crystal & symmetry & functional & result \\
\hline
In2ScAlO6 & P4/mmm & DFT (PBEsol) & lowest optical phonon frequency at Γ (imaginary shown as negative) -387.1 cm^-1 \\
Sc$_5$GaN$_6$ & P$\bar{6}$m2 & DFT-LDA & electron effective mass 0.48 mₑ \\